Simulation summary

compound	system	theory	remark	result
gas-phase reaction InCl3 → InCl2 + Cl	-	PBE0-D3(BJ)	-	In-Cl distance to the leaving ligand in the reactant 2.295 Å; total Wiberg-Mayer bond order to the leaving ligand 0.93; relaxed force constant of the bond that breaks 232 N/m; Bader charge on the leaving ligand in the reactant -0.54 e; electronic dissociation energy to unrelaxed fragments 360 kJ/mol
otherwise Br-covered Si(001)-2×1	reaction GeH4(g) → GeH3* + H* (dissociative adsorption) at the two atoms of one dimer (bare Si and bare Si), 2.36 nm² cell	transition-state theory on r²SCAN+rVV10	this method missed its lab check on barriers	log10 of the rate of crossing the barrier in s⁻¹ (from the gas at 1 Torr, per free site, 600 °C) 4.4; log10 of the rate of crossing the barrier in s⁻¹ (from the gas at 1 Torr, per free site, 800 °C) 4.1; log10 of the rate of crossing the barrier in s⁻¹ (from the gas at 1 Torr, per free site, 1000 °C) 4.0; log10 of the rate constant of crossing the barrier in s⁻¹ (from the adsorbed state, 400 °C) 10.7; log10 of the rate constant of crossing the barrier in s⁻¹ (from the adsorbed state, 600 °C) 11.1; log10 of the rate constant of crossing the barrier in s⁻¹ (from the adsorbed state, 800 °C) 11.3
aqueous cleavage of the Si-N bond of SiF3-NHSiH3 (a cluster model of silicon nitride) by water (helped by NH4⁺)	with 3 extra explicit water molecules and 1 M etchant, via an associative route	LC-ωPBE-D3(BJ)/SMD//B3LYP-D4	this method missed its lab check	Gibbs energy of the reactant complex relative to the separated reactants (25 °C) 25.8 kJ/mol; Gibbs energy of the first transition state relative to the separated reactants (Si-O forms, 25 °C) 34.4 kJ/mol; Gibbs energy of the first intermediate relative to the separated reactants (adduct, 25 °C) 13.8 kJ/mol; Gibbs energy of the second intermediate relative to the separated reactants (adduct, 25 °C) 24.7 kJ/mol; Gibbs energy of the third intermediate relative to the separated reactants (adduct, 25 °C) -13.2 kJ/mol; Gibbs energy of the product complex relative to the separated reactants (25 °C) -43.5 kJ/mol
CH3N(C)CH2* dissociation into CH3NC* and CH2* on Mo(110)	-	RPBE//rev-vdW-DF2	not checked against measurements	reaction energy (each species adsorbed separately) -0.89 eV